Calculated properties

Compound & Symmetry & Case & Theory & Remark & Result \\
\hline
indium gallium zinc oxide (InGaZnO$_4$) & P2/m, #10 & Sn$_{Ga}$, cation-ordered supercell, global-minimum configuration found per charge state & DD-r²SCAN & not checked against measurements & relaxation volume (charge state +1, electron reservoir at the VBM) 9.2 Å³; relaxation volume ΔV$_{rel}$ of the +1 charge state, Fermi energy at the conduction band edge 12.9 Å³; biaxial strain coefficient of the formation energy ((001) plane, tensile strain positive) in charge state +1, Fermi energy at the valence-band maximum 5 meV/%; rate of change of formation energy with axial tensile strain, stress applied along [100] only, charge +1, electron chemical potential at the valence band maximum -7 meV/% \\
wurtzite AlN with Sc on 16.7% of the cation sites & - & (0001) film at -2% biaxial strain, one quasi-random Al40Sc8N48 cell, lowest unconstrained path found for polarization reversal in 48 formula units & r²SCAN+rVV10 & - & saddle-point volume per cation site 21.92 Å³; transition-state c/a ratio 1.672; calculated energy band gap (at the transition state) 3.97 eV \\
Mo/o-HfO$_2$/Mo stack in short circuit ((001)-oriented Pca2_1 film, (110)-oriented metal) & - & 6-cation-plane slab, molybdenum in the bcc structure strained in plane to fit the ferroelectric, abrupt interfaces, no domain walls, polarization taken relative to the cubic CaF2-type phase & TASK on r²SCAN+rVV10 geometries & not checked against measurements; the film is so thin that its interfaces distort its middle & out-of-plane electric field E$_z$ inside the film (negative if antiparallel to P) 1.8 MV/cm \\
Ru(0001), with a full layer of H in fcc hollows & - & surface Ru atom (bonded to 2 H and 9 Ru, and to 2 C of the adsorbate; 0.2 Å above the adsorbate-free surface's top heavy atom) beside reacted C2H2 (turned into C2H3 (with H from the slab, on Ru)), coverage 0.99 per nm² & r²SCAN on r²SCAN+rVV10 geometries & other products may be lower & Bader effective charge of ruthenium in the ground state 0.26 e; final-state Bader charge of Ru, including the core-hole charge -0.07 e \\